crystal  symmetry  method  remark  result
YIn  Cmcm  r²SCAN  -  mean spins with what they induce (Y) 0.20 μB
henmilite (Ca2Cu[B(OH)4]2(OH)4)  -  r2SCAN+U  -  mean spins with what they induce (Cu) 1 μB
Mg2MnSbO6  P1  r2SCAN+U  -  mean spins with what they induce (Mn) 4 μB
KGd(BH4)4  P2_1/c  r²SCAN  -  mean spins with what they induce (Gd) 7 μB
Ag2Ni(BO3)2  C2/m  r2SCAN+U  -  mean spins with what they induce (Ni) 4 μB
Ba3La2Cr2Ti3O15  Cmmm  r²SCAN  -  mean spins with what they induce (Cr) 2.93 μB
MgNiO2  I4_1/amd  r²SCAN  -  mean spins with what they induce (Ni) 1.87 μB
Sc4FeIr3  I4/mmm  r²SCAN  -  mean spins with what they induce (Fe) 1.54 μB
RhPd5  P4/mmm  r²SCAN  -  mean spins with what they induce (Rh) 1.29 μB
CrN (chromium nitride)  Immm  r²SCAN  -  mean spins with what they induce (Cr) 2.67 μB
WMnP  Pnma  r²SCAN  -  mean spins with what they induce (Mn) 2 μB
NiIn2Se4  P1  r2SCAN+rVV10  -  mean spins with what they induce (Ni) 2 μB
Ta2Mn3Ni  R-3m  r²SCAN  -  mean spins with what they induce (Mn) 2.19 μB
FeC6O4Cl2·3H2O  C2/c  r2SCAN+U+rVV10  -  mean spins with what they induce (Fe) 4 μB
Ag2RuF6  C2/m  r²SCAN  -  mean spins with what they induce (Ru) 2 μB
Na3Mo(PO4)2  P-3m1  r2SCAN+U  -  mean spins with what they induce (Mo) 3 μB
CaCoAgGe  P4/nmm  r²SCAN  With all its spins parallel, the crystal lies 0.22 meV per spin above this order in r2SCAN, which is far less than in the model. So its spins don't follow the model, and none of these values can be relied on  mean spins with what they induce (Co) 0.23 μB
TlCu(SO4)2  P-3  r2SCAN+U  -  mean spins with what they induce (Cu) 2 μB
CaNiAs  P6_3/mmc  r²SCAN  -  mean spins with what they induce (Ni) 0.22 μB
FePO4  Pbca  r2SCAN+U  -  mean spins with what they induce (Fe) 5 μB
LaCuO3  P4/mbm  r²SCAN  With all its spins parallel, the crystal lies 68 meV per spin above this order in r2SCAN, which is far less than in the model. So its spins don't follow the model, and none of these values can be relied on  mean spins with what they induce (Cu) 0.93 μB
BaMnSbF  P4/nmm  r²SCAN  -  mean spins with what they induce (Mn) 4.64 μB
LiZnVF6  P321  r2SCAN+U  -  mean spins with what they induce (V) 2 μB
SrRuF6  C2  r²SCAN  -  mean spins with what they induce (Ru) 2 μB